A (110)-oriented surface of magnesium boron nitride (P4/mmm) (8.7 Å slab) was studied in r²SCAN, where its calculated energy band gap equals 0.97 eV.
zirconia (Pbcn) was studied in SCAN, where its calculated energy band gap equals 4.84 eV. Measurements on ZrO2 (phase not stated) find a band gap of 5.8 eV.
Within HSE06, a (11-20)-oriented surface of Au2SnSb (R-3m) (8.1 Å slab) is found to have a calculated energy band gap of 0.00 eV.
Within HSE06, a (010)-oriented surface of barium nickel fluoride (Cmc21) (14.4 Å slab) is found to have a calculated energy band gap of 5.37 eV.
A (110)-oriented surface of Ta3Mo2Fe (P4/mmm) (8.9 Å slab) was studied in LDA, where its calculated energy band gap equals 0.00 eV.
K4SnPbSe2Te2 (Pm) was studied in LDA, where its calculated energy band gap equals 0.87 eV.
Yb2PdIr3 (R-3m) was studied in HSE06 (remark: 4f levels left out), where its calculated energy band gap equals 0.00 eV.
A (0001)-oriented surface of MgCoO3 (R-3) (13.5 Å slab) was studied in GGA-PBEsol, where its calculated energy band gap equals 0.00 eV.
The (010) surface of MnSnSb2O8 (Cmmm) (10.2 Å film) was studied in HSE06 (remark: not the ground state; doubtful), where its calculated energy band gap equals 0.73 eV.
A (100)-oriented surface of Ti2NbGe2 (P4/mbm) (10.2 Å slab) was studied in BEEF-vdW, where its calculated energy band gap equals 0.00 eV.
Within mBEEF, YAlN2 (Pna21) is found to have a calculated energy band gap of 3.01 eV.
Within HSE06, a (100)-oriented surface of Rb2CuAuCl6 (I4/mmm) (7.0 Å slab) is found to have a calculated energy band gap of 1.96 eV.